Simulation summary

With r2SCAN, we obtain for tetragonal Ni₂ErSi₂ (No. 139) (remark: 4f moments left out) a total magnetic moment per atom of 0.00 Bohr magnetons per atom.
With r2SCAN+rVV10, we obtain for monoclinic Pb₂BaO₅ (No. 15) a total magnetic moment per atom of 0.00 Bohr magnetons per atom.
With HSE06, we obtain for orthorhombic ScYO₂Te (No. 63) a total magnetic moment per atom of 0.00 Bohr magnetons per atom.
With HSE06+D3, we obtain for cubic BiLi₂K (No. 225) a total magnetic moment per atom of 0.00 Bohr magnetons per atom.
Calculations on zinc blende CuCl with r2SCAN+rVV10 yield a total magnetic moment per atom of 0.00 Bohr magnetons per atom.
Calculations on orthorhombic Ni₂Zr₃ (No. 65) with r2SCAN yield a total magnetic moment per atom of 0.00 Bohr magnetons per atom.
With r2SCAN, we obtain for orthorhombic BiErO₃ (No. 62) (remark: 4f moments left out) a total magnetic moment per atom of 0.00 Bohr magnetons per atom.
With r2SCAN, we obtain for cubic Ga₄Pd₃ (No. 229) a total magnetic moment per atom of 0.00 Bohr magnetons per atom.
Calculations on trigonal InSiAsO₆ (No. 149) with r2SCAN yield a total magnetic moment per atom of 0.00 Bohr magnetons per atom.
Calculations on Li8(O2)(PO4)2 (C2/m) with r2SCAN yield a total magnetic moment per atom of 0.00 Bohr magnetons per atom.
With HSE06+D3, we obtain for monoclinic Ga₂I₃ (No. 14) a total magnetic moment per atom of 0.00 Bohr magnetons per atom.
Calculations on B19 TiAu (Pmma) with r2SCAN+rVV10 yield a total magnetic moment per atom of 0.00 Bohr magnetons per atom.
With r2SCAN, we obtain for AcNi4B (P6/mmm) a total magnetic moment per atom of 0.00 Bohr magnetons per atom.
Calculations on trigonal Cu₂PbSiS₄ (No. 152) with r2SCAN+rVV10 yield a total magnetic moment per atom of 0.00 Bohr magnetons per atom.
Calculations on monoclinic InAsO₄ (No. 13) with r2SCAN+rVV10 yield a total magnetic moment per atom of 0.00 Bohr magnetons per atom.
With r2SCAN, we obtain for Eu3O4Br (P4/mmm) (remark: the magnetic order is undecided) a total magnetic moment per atom of 2.25 Bohr magnetons per atom.
Calculations on Be3Al2Si6O18 (P6/mcc) with r2SCAN yield a total magnetic moment per atom of 0.00 Bohr magnetons per atom.
Calculations on trigonal ZrBrCl (No. 164) with HSE06+D3 yield a total magnetic moment per atom of 0.00 Bohr magnetons per atom.
Calculations on monoclinic TaNa₃Cl₂F₆ (No. 4) with r2SCAN+rVV10 yield a total magnetic moment per atom of 0.00 Bohr magnetons per atom.
With r2SCAN, we obtain for triclinic Ni₃Gd₅ (No. 2) a total magnetic moment per atom of 4.86 Bohr magnetons per atom.
Calculations on tetragonal PaLaO₄ (No. 123) with r2SCAN+rVV10 yield a total magnetic moment per atom of 0.00 Bohr magnetons per atom.
With r2SCAN+rVV10, we obtain for MnIBr (P2/m) a total magnetic moment per atom of 0.00 Bohr magnetons per atom.
With r2SCAN, we obtain for NaCl-type ThP a total magnetic moment per atom of 0.00 Bohr magnetons per atom.
With r2SCAN, we obtain for tetragonal Ir₂CaSi₂ (No. 139) a total magnetic moment per atom of 0.00 Bohr magnetons per atom.
With PBE, we obtain for La3Si2 (P4/mbm) a total magnetic moment per atom of 0.00 Bohr magnetons per atom.
Calculations on Cs3YF6 (Fm-3m) with r2SCAN yield a total magnetic moment per atom of 0.00 Bohr magnetons per atom.
With r2SCAN, we obtain for trigonal ZnCuS₂ (No. 164) a total magnetic moment per atom of 0.00 Bohr magnetons per atom.
Calculations on magnetoplumbite-type Al₁₂PbO₁₉ with r2SCAN yield a total magnetic moment per atom of 0.00 Bohr magnetons per atom.
Calculations on cubic Pt₄BaK (No. 216) with PBE yield a total magnetic moment per atom of 0.00 Bohr magnetons per atom.
With r2SCAN, we obtain for Fe2TaSi (Fm-3m) a total magnetic moment per atom of 0.00 Bohr magnetons per atom.
With r2SCAN+rVV10, we obtain for BaCuN (I4/mmm) a total magnetic moment per atom of 0.00 Bohr magnetons per atom.
With r2SCAN, we obtain for cubic PbLa₃O (No. 221) a total magnetic moment per atom of 0.00 Bohr magnetons per atom.